compound; symmetry; case; method; remark; result
HfZrN2; P-6m2, No. 187; -; PBE; -; heat of formation -1.9 eV/atom
RuGe2; Cmce, No. 64; -; LDA; doubtful: it includes the strain energy of another functional's geometry; heat of formation -0.1 eV/atom
Pd2GeSi; Pmc2_1, No. 26; +3.6% shear strain between [001] and [100]; PBE; -; mean density of states in a window of roughly ±0.2 eV centred on EF 0.285 states/eV per atom
Nb5N6; P6_3/mcm, No. 193; -0.8% biaxial strain in the (10-10) plane; PBE; -; "E(ε) − E(0) 2.592 meV per atom; mean in-plane normal stress in the tension-positive convention -4.473 GPa"